Simulation summary

When a 2D form of magnesium dibromide is calculated with AM05, the ionization energy is 7.35 eV.
When a sheet of Bi3SbTe6 (+1.5% biaxial strain in its plane) is calculated with PBE+D3(BJ) (remark: doubtful), the ionization energy is 4.51 eV.
When a 2D form of ordered GeS$_{0.5}$Se$_{0.5}$ is calculated with HSE03, the ionization energy is 4.94 eV.
We ran HSE06 on a 2D form of plumbous oxide (on the lattice of SnO) and found that its ionization energy is 5.47 eV.
When a 2D form of ordered Hf$_{0.5}$Zr$_{0.5}$Se$_{2}$ (+2% uniaxial strain along a shortest lattice vector) is calculated with rVV10, the ionization energy is 5.47 eV.
When a 2D form of SSeW is calculated with PBEsol (remark: doubtful), the ionization energy is 5.10 eV.
We ran LDA on a 2D form of boron nitride (+3% biaxial strain in its plane) and found that its ionization energy is 6.26 eV.
When a 2D form of ordered W$_{0.5}$Mo$_{0.5}$Se$_{2}$ (+0.75% uniaxial strain along a shortest lattice vector) is calculated with PBE (remark: doubtful: the k-points may have missed a band edge, or a crossing of bands), the ionization energy is 5.22 eV.
When a 2D form of SbSnTe$_{4}$Y (on the lattice of SnBiSbTe4) is calculated with PBE (remark: doubtful), the ionization energy is 5.86 eV.
When a 2D form of ordered W$_{0.5}$Mo$_{0.5}$Te$_{2}$ is calculated with HSEsol, the ionization energy is 5.17 eV.
We ran PBE on a 2D form of Hf$_{2}$S$_{8}$SnTi and found that its ionization energy is 6.33 eV.
When a 2D form of indium(II) selenide is calculated with PBE, the ionization energy is 6.03 eV.
We ran PBE on a sheet of SnSe2 (-1.2% biaxial strain in its plane) and found that its ionization energy is 5.93 eV.
We ran HSE06@PBE on a 2D form of Bi$_{2}$GeTe$_{4}$ (-0.5% uniaxial strain in its plane, at right angles to a shortest lattice vector) (remark: doubtful) and found that its ionization energy is 4.84 eV.
We ran HSE06@PBE on a sheet of InS and found that its ionization energy is 6.86 eV.
We ran HSE06 on a 2D form of GeS$_{2}$Se$_{2}$Sn (remark: doubtful) and found that its ionization energy is 6.73 eV.